Simulation summary

- amorphous In-Ga-Zn-O (In:Ga:Zn = 3:1:1), O atom (neighbours Ga at 1.84 Å (which has 4 O), Ga at 1.86 Å (4 O), In at 2.13 Å (5 O); 2.41 Å from the defect) at an O vacancy (charge +2; the missing O was bonded to 2 In and 1 Ga; nearest metals Ga at 2.1 Å, In at 2.2 Å, In at 2.3 Å, In at 3.1 Å and Zn at 3.4 Å): r2SCAN with a full core hole (remark: such values missed their lab check; a learned potential made the glass) defect-induced shift of the same atom's O K-edge onset 0.35 eV, change in oxygen K-edge X-ray absorption centroid energy from that of the same atom without the defect -0.08 eV